First-principles data

At the DFT (r2SCAN) level, the (010) surface of Nb3CN2 (space group Amm2) (18.3 Å film) shows a D(E) averaged from about 0.2 eV below to about 0.2 eV above EF of 0.367 states/eV per atom.

At the vdW-DF-cx level, the (11-20) surface of TiNiSi4 (space group R-3m) (5.5 Å film) shows a D(E) averaged from about 0.2 eV below to about 0.2 eV above EF of 0.578 states/eV per atom.

According to DFT (PBEsol), the (10-10) surface of TaMoN2 (space group P-3m1) (9.9 Å film) has a D(E) averaged from about 0.2 eV below to about 0.2 eV above EF of 0.399 states/eV per atom.

At the DFT (LDA) level, the (1 1 1) face of Au (gold) (7.2-Å-thick slab) shows a D(E) averaged from about 0.2 eV below to about 0.2 eV above EF of 0.332 states/eV per atom.

At the DFT (PBEsol) level, a film with its surfaces parallel to the (100) planes of W₄Mo (~13 Å thick ({211} of the parent cubic lattice)) shows a D(E) averaged from about 0.2 eV below to about 0.2 eV above EF of 0.724 states/eV per atom.

According to DFT (PBE), a (100) film of MnP (about 8 Å thick) has a D(E) averaged from about 0.2 eV below to about 0.2 eV above EF of 0.684 states/eV per atom, a spin polarisation near the Fermi level of -14.29 % and a largest on-site spin moment of 2.450 μB.

According to DFT (r2SCAN), ThBiSe(0 0 1) (space group P4/nmm) (8.7-Å-thick slab) has a D(E) averaged from about 0.2 eV below to about 0.2 eV above EF of 0.512 states/eV per atom.

According to DFT (LDA), a 2D sheet of HfTiSe₄ (space group C2/m) (layer count 3) (remark: doubtful) has a D(E) averaged from about 0.2 eV below to about 0.2 eV above EF of 0.190 states/eV per atom.

According to DFT (PBE), the (001) surface of RhSn (space group P213) (5.1 Å film) has a D(E) averaged from about 0.2 eV below to about 0.2 eV above EF of 0.488 states/eV per atom.

According to DFT (PBE), the (111) surface of L12 La3In (space group Pm-3m) (8.8 Å film) has a D(E) averaged from about 0.2 eV below to about 0.2 eV above EF of 1.397 states/eV per atom.

According to DFT (PBE), the (010) surface of NbW3Ti2C6 (space group C2/m) (13.8 Å film) has a D(E) averaged from about 0.2 eV below to about 0.2 eV above EF of 0.412 states/eV per atom.

At the vdW-DF-cx level, HfTa2C3 (space group I4/mmm) shows a D(E) averaged from about 0.2 eV below to about 0.2 eV above EF of 0.292 states/eV per atom.

According to DFT (PBE), TaNbN₂(1 0 0) (space group Imm2) (8.9-Å-thick slab) has a D(E) averaged from about 0.2 eV below to about 0.2 eV above EF of 0.538 states/eV per atom.

According to DFT (PBE), epsilon-iron monosilicide(0 0 1) (space group P2₁3) (8.9-Å-thick slab) (remark: doubtful: the average over energy may be far from the value at the Fermi level itself, and can even change the other way) has a D(E) averaged from about 0.2 eV below to about 0.2 eV above EF of 1.284 states/eV per atom.

At the DFT (LDA) level, WMoN₂(1 0 0) (space group Imm2) (8.6-Å-thick slab) shows a D(E) averaged from about 0.2 eV below to about 0.2 eV above EF of 0.599 states/eV per atom.

According to WC, the (110) surface of Nb (space group Im-3m) (14.0 Å film) has a D(E) averaged from about 0.2 eV below to about 0.2 eV above EF of 1.418 states/eV per atom.

According to DFT (r2SCAN), Mg₅In(10-10) (space group P-62m) (14.4-Å-thick slab) (remark: doubtful) has a D(E) averaged from about 0.2 eV below to about 0.2 eV above EF of 0.475 states/eV per atom.

According to DFT (PBEsol), PdNiSn₂ (space group Pmn2₁) has a D(E) averaged from about 0.2 eV below to about 0.2 eV above EF of 0.265 states/eV per atom.

According to DFT (r2SCAN), the (100) surface of TaNbSe8 (space group P422) (17.7 Å film) has a D(E) averaged from about 0.2 eV below to about 0.2 eV above EF of 0.242 states/eV per atom.

At the DFT (PBE) level, a film with its surfaces parallel to the (001) planes of FeSb₂ (iron diantimonide) (ca. 8 Å thick) shows a D(E) averaged from about 0.2 eV below to about 0.2 eV above EF of 0.917 states/eV per atom, a spin polarisation near the Fermi level of -36.36 % and a largest on-site spin moment of 2.292 μB.

According to PBE+D3(BJ), a 2D sheet of Ti₄S₄TeSe₃ (space group P3m1) (layer count 3) has a D(E) averaged from about 0.2 eV below to about 0.2 eV above EF of 0.273 states/eV per atom.

According to PW91, PdRu₃(1 1 1) (space group Pm-3m) (17.5-Å-thick slab) has a D(E) averaged from about 0.2 eV below to about 0.2 eV above EF of 1.245 states/eV per atom.

At the rev-vdW-DF2 level, WMo(1 0 0) (space group Cmmm) (6.4-Å-thick slab) shows a D(E) averaged from about 0.2 eV below to about 0.2 eV above EF of 1.285 states/eV per atom.

At the DFT (PBE) level, fluorite-type lanthanum dihydride(1 1 0) (9.9-Å-thick slab) shows a D(E) averaged from about 0.2 eV below to about 0.2 eV above EF of 0.325 states/eV per atom.